DD-PBE0 on r2SCAN geometries gives Co_i in amorphous GeS₂ (charge +1, Fermi level at mid-gap, mean over cells' lowest sites) (remark: not checked against measurements; a learned potential made the glass; the guest binds to a flaw of the glass in some cells) a solution energy relative to a free cobalt atom of -3.58 eV.

r2SCAN with a full core hole predicts that an O atom (neighbours In at 2.14 Å (which has 4 O), In at 2.21 Å (6 O), Zn at 2.28 Å (4 O), In at 2.33 Å (5 O)) in amorphous In-Zn oxide (In:Zn = 5:1) (defect-free, quenched sample 7, rearranged to a lower form, 1 eV broadening, energy scale calibrated to ZnO's measured peak) (remark: not checked against measurements; a learned potential made the glass) has a maximum cross-section σ_max of the 1st of 3 O K-edge absorption peaks of 1.02 Mb, an O K-edge XANES peak height (absolute cross section, 2nd of 3 peaks) of 0.68 Mb and a photoabsorption cross-section σ at the 3rd of 3 O K-edge peaks of 0.51 Mb.